Computed values

Task: estimate the RPBE result for Er5GeS4 (#87).
Answer: E_ad of N using RPBE 0.09 eV

Q: What does RPBE give for the (10-10) surface of Ba2Zn6Ge3 (P-62m)?
A: The E_ad of N using RPBE is 0.36 eV.

Task: estimate the RPBE result for NbW (#65) (remark: −1.61 eV on another face).
Answer: E_ad of N using RPBE -1.88 eV

Q: What does RPBE give for a (31-1)-oriented surface of Sc2Ti2N3 (#12)?
A: The E_ad of N using RPBE is -2.39 eV.